First-principles data

Compound  Symmetry  Method  Result
Y8AuTe4Se3  R-3m  r²SCAN+rVV10  (ρλ)_max (worst transport axis) 35.5 ×10⁻¹⁶ Ω m²
BiMnO3 (bismuth manganite)  Cc  r²SCAN+U  (ρλ)_max (worst transport axis) 142 ×10⁻¹⁶ Ω m²; current spin polarization 100 %